Calculated properties

Calculations on AgMgLa (P$\bar{6}$2m) with r²SCAN yield a magnetic moment of 0.00 Bohr magnetons per atom.
With r²SCAN, we obtain for Ir$_{2}$Mg$_{3}$H$_{6}$ (P$\bar{3}$m1) a magnetic moment of 0.00 Bohr magnetons per atom.
Calculations on SrPO3F (P21/c) with r²SCAN yield a magnetic moment of 0.00 Bohr magnetons per atom.
With r²SCAN, we obtain for PrRu2B2 (Fddd) (remark: 4f moments left out) a magnetic moment of 0.00 Bohr magnetons per atom.
Calculations on HgSb$_{2}$ (P$\bar{3}$m1) with GGA-PBEsol yield a magnetic moment of 0.00 Bohr magnetons per atom.
Calculations on arsenopyrite-type rhodium diphosphide with r²SCAN yield a magnetic moment of 0.00 Bohr magnetons per atom.
With HSE06, we obtain for Mg2GeO4 (P4122) a magnetic moment of 0.00 Bohr magnetons per atom.
Calculations on sodium niobate (Pnma) with r²SCAN yield a magnetic moment of 0.00 Bohr magnetons per atom.
With r²SCAN, we obtain for InPd$_{5}$P (P4/mmm) a magnetic moment of 0.00 Bohr magnetons per atom.
Calculations on K$_{2}$RbSi$_{3}$B$_{2}$O$_{10}$Cl (P1) with r²SCAN yield a magnetic moment of 0.00 Bohr magnetons per atom.
With r²SCAN+rVV10, we obtain for VK$_{2}$F$_{7}$ (Pmmn) a magnetic moment of 0.00 Bohr magnetons per atom.
Calculations on Ir$_{2}$La$_{2}$Br (P$\bar{6}$m2) with r²SCAN+rVV10 yield a magnetic moment of 0.00 Bohr magnetons per atom.
With r²SCAN, we obtain for Zn$_{2}$Cd$_{3}$Hg$_{2}$Mg (Amm2) a magnetic moment of 0.00 Bohr magnetons per atom.
With r²SCAN+rVV10, we obtain for GaRh$_{2}$Fe$_{3}$ (P$\bar{3}$m1) a magnetic moment of 1.60 Bohr magnetons per atom.
With r²SCAN, we obtain for Nb$_{5}$SnSe$_{8}$ (C2/m) a magnetic moment of 0.00 Bohr magnetons per atom.
With r²SCAN+rVV10, we obtain for Th2O2NCl (Pmmn) a magnetic moment of 0.00 Bohr magnetons per atom.